DFT results

formula	space group	case	functional	remark	result
Sc2SnTe4	-	2D slab	HSE06	-	ionization energy 5.34 eV
LiAg2Ge	Fm-3m	on the lattice of LiAg2In	PBE	-	density of states within about 0.2 eV of the Fermi level 0.272 states/eV per atom; mean Fermi velocity 8.911 10⁵ m/s
germanium selenide	-	2D slab, uniaxial strain ε_yy = -1.6%, y in-plane and ⊥ shortest lattice vector	LAK	doubtful	hole mass (harmonic mean over directions) 1.555 m_e
As5Ga3In2	No. 160	+2% biaxial strain in (0001), no Poisson relaxation	PET-OMat-S (machine-learned potential)	-	energy relative to the unstrained cell 7.948 meV/atom; mean in-plane stress, positive in tension 2.344 GPa
Ba2SnO4	I4/mmm	on the lattice of Ba2PbO4	HSE06@PBE	-	calculated smallest direct gap 3.795 eV
MoO6W	No. 63	-4.5% biaxial strain in (001), no Poisson relaxation	PBEsol	doubtful	energy relative to the unstrained cell 78.65 meV/atom; mean in-plane stress, positive in tension -22.38 GPa
ClGa2N	No. 187	-	rev-vdW-DF2	doubtful: the gap is so narrow that the bands may be inverted	mean electron effective mass 0.67 m_e
KNaNbO6Ta	No. 47	-	PBEsol	-	formation energy -2.75 eV/atom
cadmium germanium arsenide	No. 122	lattice parameters set to CdSiAs2 values	SevenNet-l3i5+D3(BJ) (machine-learned potential)	-	lowest optical phonon at the zone centre (negative if imaginary) 25.53 cm⁻¹
MgSiAs2	P3m1	-	r2SCAN	-	formation energy -0.24 eV/atom
SrAg2Si2	I4/mmm	at 1 GPa	PBE	-	density of states within about 0.2 eV of the Fermi level 0.294 states/eV per atom
BaCaO2	No. 187	-	r²SCAN+D3(BJ)	-	mean electron effective mass 0.63 m_e